Computed values

With r2SCAN, we obtain for a neutral In interstitial in In3GaAl4N8 [Pm] (32-atom cell, from the pure elements) a ΔEf of 8.02 eV. With PBEsol, we obtain for Ca2RhAl3 [P63/mmc] an incompressibility of 77 GPa. With SevenNet-0 (machine-learned potential), we obtain for Ru2CoAl3 [I4/mmm] an elastic stiffness c44 of 69.01 GPa and a ν_VRH of 0.356. With PBEsol, we obtain for Na2CdSiSe4 [I-42m] an elastic stiffness c13 of 14.85 GPa, an elastic stiffness c33 of 86.03 GPa, an elastic stiffness c44 of 9.81 GPa, a ν_VRH of 0.315, a polycrystalline longitudinal elastic wave velocity vl of 3.214 km s⁻¹ and a polycrystalline transverse sound velocity of 1.670 km s⁻¹. Calculations on juangodoyite Na2CuC2O6 with HSE06 yield a computed HOMO-LUMO energy gap ΔEHL of 3.739 eV and a largest on-site spin moment of 0.745 Bohr magnetons. Calculations on a LaPdSn2(100) slab [Cmcm] (4.5 Å film) with r2SCAN yield a surface energy γ of 0.91 J/m². Calculations on Re substituting for Zr in reidite (ZrSiO4) [I41/a] (1 in 8) with HSE12s yield a computed HOMO-LUMO energy gap ΔEHL of 3.289 eV, a total spin magnetic moment of the cell of 1 Bohr magnetons and a largest on-site spin moment of 0.668 Bohr magnetons. Calculations on a neutral Cu interstitial in K2Y4Cu4Se9 [C2/m] (38-atom cell, from the pure elements) with LDA (remark: doubtful: it includes the strain energy of another functional's geometry) yield a ΔEf of 1.10 eV. With r²SCAN+rVV10, we obtain for SrNiAl2 [Cmcm] an atomic volume of 20.6 Å^3/atom. With HSE06, we obtain for a Pt dopant on an Au site in Au2ZnAt4 [P-42m] (1 in 8) (remark: doubtful: it includes the strain energy of another functional's geometry) an energy of substitution of 1.58 eV. Calculations on a Ba7Sr4Ca(10-10) slab [P-3m1] (17.5 Å film) with LDA (remark: doubtful: it includes the strain energy of another functional's geometry) yield a surface energy γ of 0.63 J/m². Calculations on Hg substituting for Na (site 1 of 2) in Na2LiIrCl6 [R3] (1 in 8) with PBEsol+SOC yield a total spin magnetic moment of the cell of 0.963 Bohr magnetons, a largest on-site spin moment of 0.293 Bohr magnetons and a max. abs. orbital moment on a single atom of 0.010 Bohr magnetons.